Computed values

With r2SCAN with semicore states, we obtain for a Ga atom (bonded to 6 O at 1.94 to 2.19 Å) in a-Ga₂O₃ (pristine, quenched model 6) (remark: such values missed their lab check; a learned potential made the glass) a NQCC C_Q for Ga-71 of 16.2 MHz. Calculations on scandium at the aluminum position in sapphire (Al₂O₃) (most stable geometry for each charge state) with HSEsol (remark: not checked against measurements) yield an E(−1/0) - E_VBM of 7.74 eV, a d(ET − EV)/dp, 0/-1 level of 17 meV/GPa and a pressure coefficient of EC − ε(0/-1) of 33 meV/GPa. With r2SCAN + Landauer transport, we obtain for Mo replacing Ti at the (131) twin boundary of C54-type TiSi₂ (2.74 solute atoms per nm², with a the shortest axis and c the longest) (remark: this method missed its lab check on pure metals' clean boundaries; the solute hardly binds there; the solute's site lies off the boundary plane; may not be converged) an excess specific resistance relative to the clean boundary of 0.73 fΩ m², a specific resistance of 2.67 fΩ m², an average electron reflection coefficient of 62.5 % and a G/A (Landauer) of 0.2338 ×10¹⁵ S/m². With r2SCAN+rVV10, we obtain for a 3-atom Fe cluster on bare MgO(100) (lowest heaped or upright form) a minimum Fe-Fe interatomic distance in the cluster of 2.24 Å, a shortest adsorbate–O(surface) distance of 1.89 Å, a cluster charge by Bader (QTAIM) partitioning of -0.18 e, a total Hirshfeld spin moment of the cluster of 8.2 μ_B and a cluster–support adhesion energy, E_adh (gas-phase cluster fixed in the adsorbed geometry as reference, positive for binding) of 2.24 eV. Calculations on a C atom (bonded to 3 H and C; 2.6 Å above the adsorbate-free surface's top heavy atom; one of 2 alike) of intact adsorbed SiH2(NEt2)2 on (2×2)-O_hcp/Ru(0001) at θ_O = 0.25 (adsorbate coverage of 0.57 per nm²) with RPBE ΔSCF on r2SCAN+rVV10 geometries (remark: not checked against measurements; partly dissociated, with a bond stretched by over 18%; at best metastable, as a reacted form is lower; a bond of the surface opens) yield a core-level C 1s binding-energy shift (relative to C bonded to 3 H and C in gaseous SiH2(NEt2)2, after adding the adsorbate-free surface's work function) of -0.62 eV. With harmonic transition-state theory on r2SCAN+rVV10//rev-vdW-DF2, we obtain for MoCl₅* + SiH₃* → MoCl₄* + SiH₃Cl* on Mo/Si-terminated t-MoSi₂(110) (remark: the same calculation in rev-vdW-DF2 missed its lab check on barriers) a log10 of the forward rate coefficient in s⁻¹ per surface site at 200 °C, for unit coverages of the reactants of 6.6, a log10 of the forward rate coefficient in s⁻¹ per surface site at 300 °C, for unit coverages of the reactants of 7.6, a log10 of the forward rate coefficient in s⁻¹ per surface site at 400 °C, for unit coverages of the reactants of 8.4 and a base-10 logarithm of the per-site reverse rate constant in s⁻¹ at 300 °C and unit coverages of 3.2. Calculations on a silicon antisite on the nitrogen site neighboring germanium at the silicon position in beta-Si₃N₄ (charge +2, spin 1/2, on the N site with 3 Si at a mean 1.74 Å, about Cs symmetry, nucleus: Si with 3 N at 1.72 to 1.75 Å, 2.5 Å from the atom with the most spin, mean of 2 alike) with DD-PBE0 on HSE06 geometries yield a net spin within the atom's Voronoi cell of 0.171 electrons. With ωB97M-V//r2SCAN+rVV10, we obtain for the ligand transfer F* + Si(CH3)3(OCH3) → OCH3* + SiF(CH3)3, which hands OCH3 to a top Si atom (originally bonded to 3 O and 1 F) on α-cristobalite SiO₂(101) with 4.9 F atoms per nm² (surface area of 1.63 nm² per cell) (remark: not checked against measurements) a reactant adsorption energy before reaction (negative means binding) of -0.48 eV, a ΔE_rxn (separated reactants → separated products) of -0.29 eV, an energy of the adsorbed product state with respect to the separated reactants of -0.63 eV and a desorption energy of the gaseous reaction product of 0.34 eV. Calculations on the reaction Si₃H₈* → SiH₃SiHSiH₃* + H* on Si-terminated NiSi₂(111) precovered with 1.7 PF₃ per nm² (in-plane cell area 1.15 nm²) with rev-vdW-DF2 yield a silicon-hydrogen distance in the activated complex (bond being broken) of 1.69 Å, an absolute value of the transition-state imaginary frequency, frozen slab of 316 cm⁻¹, a transition-state net Bader charge of the adsorbate of -0.16 e and a zero-point energy contribution to the forward activation barrier of -0.07 eV. With r2SCAN+rVV10, we obtain for a surface In atom (bonded to 4 O, and to F of the adsorbate; 1.0 Å below the adsorbate-free surface's top heavy atom) beside reacted F2 (split into 2 × F (on In)) on bixbyite In₂O₃ exposing an adsorbate-free (111) plane (adsorbate coverage of 0.56 per nm²) (remark: other products may be lower) a min. In-O bond distance of 2.09 Å, an In-O bond length (max) of 2.13 Å and a bond length between surface In and adsorbate F of 2.20 Å. With r2SCAN meta-GGA, we obtain for a gallium-site vacancy neighboring germanium at the gallium position in hexagonal GaN (total magnetization (μB): 1 for q = -1, 0 for q = -2) (remark: this method missed its lab check) an E(−2/−1) - E_VBM of 1.42 eV and an E_CBM - E(−2/−1) of 0.94 eV. Calculations on thermal ALD of CuAl2 on Al/Cu-terminated θ-CuAl2(101) from Cu(P(CH3)3)(acac), then Al(CH3CH(CH2)CH3)3 (doses: 10 Pa for 2 s then 100 Pa for 10 s, with 5 s purges, acac: acetylacetonate) with a mean-field microkinetic model on rev-vdW-DF2 (worse than guessing on published processes) (remark: this model missed its lab check; growth from the precursor alone may be false; the precursor already loosens a ligand as it lands; the model has no sink for the precursor's carbon, so any that stays limits growth; saturation is unsure, as dense layers rebuild the surface; the cycles deposit an excess of the co-reactant's metal, off the film's composition, with solid Al2O3 favoured; the co-reactant alone keeps depositing its own metal; not yet steady) yield a net Al loading per cycle at T = 400 °C of 42 atoms/nm² and a net Cu loading per cycle at T = 400 °C of 0.66 atoms/nm².